{"compound": "SiCl4 adsorbed on α-quartz SiO2(10-10) with 7.6 vicinal silanols per nm²", "system": "coverage 0.76 per nm², intact", "method": "RPA@PBEsol//r2SCAN+rVV10", "remark": "not checked against measurements", "adsorption energy, defined as E(adsorbate/surface) − E(surface) − E(free adsorbate) [eV]": -0.27}